Simulation summary

* Si1 Ti5 (Cmmm): PBEsol (remark: doubtful: it relaxed to a cell whose proportions differ from the given one's by over 8%) volume per atom 15.6 Å³ per atom
* Al1 Hf1 Pt1 Rh1 (I-4m2), substitutional gallium impurity at the aluminum site, substitution level 1/8: PBEsol+DMFT maximum PM-phase persistent d-shell moment 0.051 Bohr magnetons, largest instantaneous d-shell magnetic moment 1.191 Bohr magnetons
* Ca2 Pd6 Sb3 (P-62m): r²SCAN+rVV10+SOC average DOS within approximately ±0.4 eV of the Fermi level 0.354 states/eV per atom
* Ir1 Ni3 Zr2 (R-3m): PET-OMat-S (machine-learned potential) G<sub>Hill</sub> 75.80 GPa, Young's modulus (Voigt–Reuss–Hill average) 200.2 GPa, maximum zone-centre vibrational frequency of the computational cell 325.0 cm⁻¹, ν<sub>VRH</sub> 0.321, isotropic aggregate V<sub>P</sub> 5.270 km/s, polycrystalline transverse sound velocity 2.706 km/s